According to DD-PBE0, a-In-W-Zn-O (In:W:Zn = 3:1:2) containing an H_i defect (EF at CBM, ½H2 as reference state, 155-atom structure no. 4) (remark: a learned potential made the glass; the activation energy is too high, to judge by measurements on In-Ga-Zn oxides) has a ΔEf(min) + ΔEm(long-range) for charge state +1 of 0.93 eV.
At the DD-PBE0 level, interstitial H in amorphous In-Si-Zn oxide (In:Si:Zn = 3:1:2) (145-atom sample no. 6, Fermi level at the conduction band minimum, against ½H2) (remark: a learned potential made the glass; the activation energy is too high, to judge by measurements on In-Ga-Zn oxides) shows a ΔEf(min) + ΔEm(long-range) for charge state +1 of 0.72 eV.